Calculated properties

compound, system, theory, remark, result
heavily oxygen-doped 3C-SiC (F-43m) with 1.56% silicon-site substitution (7.6×10²⁰ cm⁻³), "neutral dopant superlattice, r2SCAN cell parameters of the undoped host, mm2 (C2v) symmetry at the dopant, SOC excluded", TASK on r²SCAN geometries, not checked against measurements, magnetic moment per dopant atom 2 Bohr magnetons; μ(O) 0.14 Bohr magnetons; spin moment on the atoms adjacent to O 0.85 Bohr magnetons
gas-phase reaction Co(acac)2 + HI → Co(acac)I + acacH, "Hacac: acetylacetone (enol), acac: acetylacetonate", ωB97X-D3(BJ), -, "ΔS≠ at 298 K and 1 bar, quartet spin surface, from separated reactants -142.0 J/(mol K); ΔZPE‡, quartet, vs. separated reactants 7.7 kJ mol⁻¹"
α-cristobalite SiO2(101) bearing 4.9 Si-H bonds per nm², "surface Si atom (bonded to 3 O, and to O of the adsorbate; 0.1 Å below the adsorbate-free surface's top heavy atom) beside reacted O2 (turned into HO2 (with H from the slab, on Si)), at a coverage of 0.61/nm²", r²SCAN on r²SCAN+rVV10 geometries, other products may be lower, "Si Bader charge (ground state) 3.22 e; QTAIM charge of Si in the presence of the core hole, including the hole's charge 3.48 e"
m-ZrO2(-111) fluorinated to 18.0 F per nm², "reaction Zr(C2H5)* + F* + C2H6(g) → Zr(C2H5)2* + HF(g) at a top Zr atom (originally bonded to 6 F; already out on the surface, 6.4 Å from its lattice site), restructured surface, 1.33 nm² supercell", r²SCAN+rVV10, "not checked against measurements; includes a rearrangement of the surface; the surface has many rebuilt forms, and lower ones may exist; the surface is metastable, as it has a lower form", reaction energy of the ligand's uptake 2.70 eV
beta-trisilicon tetranitride, "Mg–H defect pair (Mg_Si–H_i), spin magnetic moments of 1 and 0 μB in charge states 0 and -1, respectively, metastable in charge state -1", HISS, such values missed their lab check, "reorganisation energy λ for q = 0, starting at the q = -1 equilibrium geometry 0.93 eV; Huang–Rhys S of the final charge state 0 after a vertical transition at the geometry of charge state -1 12; accepting-mode phonon energy ħΩ for charge state 0, along the 0/-1 configuration coordinate 72 meV; reorganisation energy λ for q = -1, starting at the q = 0 equilibrium geometry 1.04 eV; Huang–Rhys S of the final charge state -1 after a vertical transition at the geometry of charge state 0 12; accepting-mode phonon energy ħΩ for charge state -1, along the 0/-1 configuration coordinate 81 meV"
a-InGaZnO (In:Ga:Zn = 2:3:1), "O atom (neighbours Ga at 1.87 Å (which has 4 O), In at 2.10 Å (4 O), In at 2.25 Å (6 O); 3.1 Å from the defect) at an O vacancy with one H 3.3 Å away (charge 0; as H on metal; the missing O was bonded to 2 In, 1 Ga and 1 Zn; the metals nearest to the vacant site are In at 1.9 Å, In at 2.0 Å, In at 2.6 Å, In at 2.8 Å and Ga at 3.4 Å)", r2SCAN, a learned potential made the glass; this form is never the stable one in HSE06, s-projected atomic spin population (PAW sphere) 0.008 electrons; p-orbital spin population in the atom's PAW sphere 0.084 electrons
bare Al(111) with adsorbed CpCo(CO)2, "not dissociated, surface concentration 0.91E14 cm-2", r²SCAN+rVV10, "partly dissociated, with a bond stretched by over 18%; some Bader basins are ill defined", "adsorbate charge state from Bader charge analysis (net charge, electron gain negative) -2.23 e"
the reaction AlH(N(CH3)3)* → AlH* + N(CH3)3* on Al/Ru-terminated RuAl(110), -, harmonic transition-state theory on rev-vdW-DF2, this method missed its lab check on barriers, log10 kf(200 °C) in s⁻¹ 3.0; log10 kf(300 °C) in s⁻¹ 4.9; log10 kf(400 °C) in s⁻¹ 6.2; base-10 logarithm of the per-site reverse rate constant in s⁻¹ at 300 °C and unit coverages 8.5
Al2O3 on GaN(0001), added F atom (bonded to 2 Ga at 2.06 to 2.16 Å with an angle of 121°; 1.3 Å into the GaN from the interface at the Ga face (0001) of GaN) at an N vacancy with added F (charge +2; 1.3 Å into the GaN from the interface at the Ga face (0001) of GaN) in a stack, HSE06 ΔSCF, atoms' shifts narrowly missed their lab check; one small model of the interface; the glass has partly ordered, "F 1s core-level energy below the GaN valence band maximum, with one-point calibration to experiment 685.27 eV"
Al(CH3)3 + HBr → Al(CH3)2Br + CH4 (gas-phase protonolysis), -, ωB97X-D3(BJ), -, molar activation entropy from infinitely separated reactants along the singlet reaction path at 1 bar and 298 K -141.4 J/(mol K); zero-point energy of the singlet transition state relative to the separated reactants 3.4 kJ mol⁻¹
parallel-oriented bilayer of SnS2 undergoing interlayer sliding from AbC AbC to AbC BcA order, "stacking listed bottom to top, anions in uppercase", optB86b-vdW, not checked against measurements; this method probably binds layers somewhat too strongly, "AbC AbC-stacked interlayer binding energy 20.09 meV/Å^2; barrier to interlayer sliding from the AbC AbC stacking order 25.20 meV per unit cell; sliding barrier normalized by interface area, out of AbC AbC stacking 2.161 meV/Å^2; sliding energy barrier from AbC BcA stacking 10.19 meV per unit cell"
amorphous In-Ga-Zn oxide (In:Ga:Zn = 2:1:3), "O atom (bonded to 4 Zn; 3.68 Å from the defect) at an O vacancy holding two H (charge +2; as one H on metal and a hydroxyl; the missing O was bonded to 4 In; nearest metals In at 2.2 Å, In at 2.2 Å, In at 2.5 Å, Zn at 3.0 Å and In at 3.1 Å)", HSE06 on r²SCAN geometries, such values missed their lab check; a learned potential made the glass; includes a lasting rearrangement of the glass, NQCC C_Q for ¹⁷O 2.90 MHz